Simulation summary

Q: What does ωB97M-V//ωB97X-D3(BJ) give for the electron-impact fragmentation of MnH(CO)4 gas into the cation Mn(CO)4⁺ and the atomic anion H⁻ (remark: not checked against measurements; far from the other functionals; a ground state's spin is unsure)?
A: The reaction threshold energy from thermochemistry at 0 K is 8.59 eV.